First-principles data

## anatase titania [I4_1/amd], V_O⁰, calculated in a cell of 30 atoms
DFT (PBEsol) results
remark: doubtful
net spin moment of the cell: 0.381 μB
largest spin moment on one atom: 0.040 μB

## ordered Al0.5Ga0.5B2N3 [Pm], V_B⁰ (site 3 of 4), calculated in a cell of 24 atoms
DFT (PBEsol) results
net spin moment of the cell: 1.067 μB
largest spin moment on one atom: 0.288 μB

## ordered CuGa0.5Al0.5S2 [I-4], Hg_Al, 1 out of 4
DFT (PBE) results
remark: doubtful
net spin moment of the cell: 0.120 μB
largest spin moment on one atom: 0.016 μB

## HgCd2S2Se [P3m1], Cu substituting for Cd (next to 1 S and 3 Se), 1 in 8
DFT (PBE) results
remark: doubtful: the moment doesn't fit the electron count, so bands are partly filled on this k-mesh
net spin moment of the cell: 0.521 μB
largest spin moment on one atom: 0.156 μB

## BaTiO3 [C2221], neutral Ti interstitial, 30-atom cell
DFT (PBEsol) results
remark: doubtful: the moment doesn't fit the electron count, so bands are partly filled on this k-mesh
net spin moment of the cell: 0.883 μB
largest spin moment on one atom: 0.350 μB

## ordered Hf0.75Ti0.25Se2 [P2/m], V_Hf⁰ (site 3 of 3), calculated in a cell of 24 atoms
PBE+D3(BJ) results
remark: doubtful: the moment doesn't fit the electron count, so bands are partly filled on this k-mesh
net spin moment of the cell: 1.196 μB
largest spin moment on one atom: 0.127 μB

## magnesium silicon nitride [R3m], O_N (3-fold site), 1 out of 14
DFT (PBE) results
net spin moment of the cell: 1 μB
largest spin moment on one atom: 0.192 μB

## ordered Mg0.5Cd0.25Zn0.25O [R3m], Cu_Zn, 1 out of 4
DFT (PBE) results
net spin moment of the cell: 0.998 μB
largest spin moment on one atom: 0.576 μB

## WMoSe4 [P-6m2], neutral Se-on-Mo antisite, 24-atom cell
DFT-LDA results
remark: doubtful
net spin moment of the cell: 0.454 μB
largest spin moment on one atom: 0.110 μB

## beryllium zinc sulfide BeZn2S3 [P3m1], In_Zn (site 2 of 2), doped with 12.5% indium
DFT (PBEsol) results
remark: doubtful: the moment doesn't fit the electron count, so bands are partly filled on this k-mesh
net spin moment of the cell: 0.556 μB
largest spin moment on one atom: 0.096 μB

## ordered In0.75Ga0.25Se [P3m1], Zn_Ga, 1 out of 4
PBE+D3(BJ) results
remark: doubtful: the moment doesn't fit the electron count, so bands are partly filled on this k-mesh
net spin moment of the cell: 0.555 μB
largest spin moment on one atom: 0.032 μB

## rutile manganese difluoride [P4_2/mnm], H_i⁰, calculated in a cell of 24 atoms
DFT (PBEsol) results
remark: doubtful: the cell's symmetry or starting geometry may have kept it from a lower structure
net spin moment of the cell: 0.247 μB